Within LAK on r²SCAN geometries, an In atom (neighbours O at 2.15, 2.16, 2.17 and 2.17 Å; nearest metal In at 3.24 Å; 1.95 Å from the defect) with the most spin in its sphere at an O vacancy (charge +1; the missing O was bonded to 3 In; nearest metals In at 2.0 Å, In at 2.2 Å, In at 2.3 Å, In at 3.1 Å and In at 3.6 Å) in a-InGaZnO (In:Ga:Zn = 10:1:1) (remark: a learned potential made the glass; it may ionize in a larger cell; this form is never the stable one in HSE06) is found to have a net s spin on the atom (in its PAW sphere) of 0.086 electrons, a net p spin on the atom (in its PAW sphere) of 0.073 electrons and a net d spin on the atom (in its PAW sphere) of 0.006 electrons.
Within HSE06 on r²SCAN geometries, an O atom (bonded to 1 In, 1 Ga and 2 Zn at 1.82 to 2.26 Å) in a-InGaZnO (In:Ga:Zn = 4:2:3) (melt-quench model no. 6, without defects) (remark: such values missed their lab check; a learned potential made the glass) is found to have a quadrupole coupling C_Q of ¹⁷O of 2.01 MHz.
An N atom (in C8H24N4Zr; bonded to 2 C and Zr, and to Si of the surface) of reacted Zr(NMe2)4 (split into C6H18ClN3Zr (with Cl from the slab, with no bond to the surface) and C2H6N (on Si)) on Si(100)-(2×1) with two Cl atoms per dimer, one at each end (at a coverage of 0.85/nm²) was studied in HSE06 ΔSCF on r²SCAN+rVV10 geometries (remark: not checked against measurements; other products may be lower), where its core-level N 1s binding-energy shift (relative to N bonded to 2 C and Zr in gaseous Zr(NMe2)4) equals 1.24 eV.
Within B3LYP-D4/C-PCM with no outer waters, the aqueous [Co(NH3)4(OH)(H2O)]²⁺ ion (singlet state, octahedral geometry) is found to have a highest harmonic wavenumber of 3802 cm-1.